{"formula": "OH-terminated anatase TiO2(001) (4.7 terminal OH nm⁻²)", "case": "surface Ti atom (bonded to 5 O, and to N of the adsorbate; 1.5 Å below the adsorbate-free surface's top heavy atom; one of 2 alike) beside intact adsorbed Hf(NMe2)4, θ = 0.78 nm⁻²", "xc": "r2SCAN ΔSCF on r2SCAN+rVV10 geometries", "remark": "its lab check passed, but had no case like this; the real surface's full reconstruction is left out; at best metastable, as a reacted form is lower; less sure, as electrons probably drifted into a level that the hole pulls down; less sure for a transition metal in a compound", "binding energy offset of the titanium 2p3/2 photoemission peak from the substrate's own peak [eV]": -0.43, "final-state (screening) contribution to the Ti 2p3/2 binding energy shift from the substrate line [eV]": -0.19}